- encounter complex for gas-phase conversion of BBr(CH2CH3)2 and Zn(C2H5)2 into B(CH2CH3)3 and Zn(C2H5)Br by ligand exchange, singlet: ωB97X-D3(BJ) S − S(separated reactants) at 298 K and 1 bar -183.3 J/(mol K), net charge of the first reactant fragment from Hirshfeld population analysis 0.09 e
- amorphous Ga2O3, O atom (bonded to 3 Ga at 1.86 to 1.92 Å) (the higher in coupling of 2 such), defect-free, quenched sample 7: r²SCAN (remark: such values missed their lab check; a learned potential made the glass) oxygen-17 quadrupolar coupling C_Q 7.38 MHz, electric-field-gradient (EFG) asymmetry η 0.41
- NiCl2 (10-14) with one NiCl2 unit added, reaction Ni* + Cl* + HNMe2(g) → Ni(NMe2)* + HCl(g) at the added Ni atom (originally bonded to 4 Cl), 1.44 nm² cell: RPBE//r²SCAN+rVV10 (remark: not checked against measurements; its electronic state is in doubt) reaction energy for uptake of the ligand 0.66 eV
- amorphous In-Ga oxide (In:Ga = 1:5), O atom (bonded to 3 Ga; 2.48 Å from the defect) at an O vacancy holding two H (charge 0; as two H on metals; the missing O was bonded to 1 In and 2 Ga; nearest metals Ga at 1.6 Å, Ga at 2.1 Å, In at 2.4 Å, Ga at 3.2 Å and Ga at 3.6 Å): LAK on r²SCAN geometries (remark: such values missed their lab check; a learned potential made the glass) oxygen-17 quadrupolar coupling C_Q 5.35 MHz
- elementary step SiH4* → SiH3* + H* on CoSi2(111) (Si termination) with PF3 pre-adsorbed at 1.8 per nm², 1.12 nm² cell: rev-vdW-DF2 (remark: not checked against measurements) reaction energy with each species adsorbed separately -0.85 eV
- loss of one H atom from adsorbed CH3OH to the Mo(321) surface, leaving CH2OH* and H*, at an iodine precoverage of 6.3 atoms per nm², 1.11 nm² cell: harmonic transition-state theory on r²SCAN+rVV10//rev-vdW-DF2 (remark: the same calculation in rev-vdW-DF2 missed its lab check on clean surfaces' barriers; the layer rearranges into a higher form than its reference, and a lower one may exist) log10 of the forward rate coefficient in s⁻¹ at 200 °C 2.2, log10 of the forward rate coefficient in s⁻¹ at 300 °C 4.0, log10 of the forward rate coefficient in s⁻¹ at 400 °C 5.2, log10(k_rev/s⁻¹) at 300 °C, per site at unit coverages 2.9, log10 γ (reaction probability per gas-phase collision with the surface, no blocking by the layer, 300 °C) -5.4
- lone cesium adatom on suspended monolayer 1H-WSe2 with one oxygen dopant replacing an Se atom of the upper face, where it lands from above, in a periodic sheet of 81 atoms: r²SCAN+rVV10 (remark: the spin state depends on the k-mesh) highest occupied eigenvalue aligned to the electrostatic vacuum potential on the atom's side -3.03 eV, ε_LUMO relative to E_vac on the atom's side -2.96 eV
- rock-salt magnesia, vacancy–Sc complex (VMg–ScMg), charge +1, spin 1, about C2v symmetry: PBEsol on HSE06 geometries (remark: HSE06, which gave the structure, may spread the hole too far) spin population summed over all Mg atoms -0.02 electrons, spin population summed over all O atoms 2.02 electrons, spin population summed over all Sc atoms 0.00 electrons
- indium gallium oxide (amorphous, 2 In per 1 Ga), O atom (bonded to 3 In; 2.72 Å from the defect) at an O vacancy with one H 4.3 Å away (charge -1; as H on metal; the missing O was bonded to 2 In and 1 Ga; the metals nearest to the vacant site are In at 1.8 Å, In at 2.0 Å, In at 2.2 Å, In at 2.3 Å and In at 3.8 Å): r²SCAN (remark: not checked against measurements; a learned potential made the glass; it may ionize in a larger cell; metals trap two of the electrons, and in HSE06 such forms are almost never as stable as charge +1; without the cell's charged background, about 0.2 eV higher per unit of positive charge; with the core hole its sign may differ) O 1s binding energy shift in the initial-state approximation, relative to the O mean in the pristine film -0.01 eV, O 1s binding energy shift without final-state effects, relative to the same atom in the absence of the defect -0.03 eV
- alpha-cristobalite SiO2 (101) surface carrying 4.9 × 10¹⁴ single silanols/cm², band of the Si-O stretch of OH bonded to Si (mixed with the bend of OH bonded to Si; motion of the slab's own bonds; the lower in wavenumber of 2 such; 2 modes per cell) at the reacting site after the step O-Ru(C5H5)* + H2O + H2O → O-Ru(OH)* + CpH + H2O (earlier: RuCp2 binds at O-H and loses Cp as CpH), 1.6 nm² cell: GGA-PBEsol (remark: not checked against measurements; the product may have lower forms) IR intensity per cell with the field normal to the surface 97 km/mol
- Zr(cyclo[CCHCHCHCH])Cl3 adsorbed on Si-terminated ZrSi2(021) (axes c < a < b): RPBE//rev-vdW-DF2 (remark: the same calculation in rev-vdW-DF2 missed its lab check) ΔE_f [Zr(s), CH4(g), HCl(g), H2(g) reference] 1.58 eV
- amorphous oxide with a metal composition of In:Ga:Zn = 1:2:1, O atom (neighbours Ga at 1.84 Å (which has 4 O), Ga at 1.85 Å (4 O), Ga at 2.03 Å (5 O); 2.85 Å from the defect) at interstitial H (charge -1; as H on metal; nearest metals Ga at 1.5 Å, Ga at 2.6 Å, Ga at 2.8 Å, Ga at 3.4 Å and Zn at 3.4 Å): r²SCAN ΔSCF (remark: not checked against measurements; a learned potential made the glass; usually not the lowest form at this charge; includes a lasting rearrangement of the glass; without the cell's charged background, about 0.2 eV higher per unit of positive charge) ΔE_B(O 1s) with respect to the pristine-film O average 0.70 eV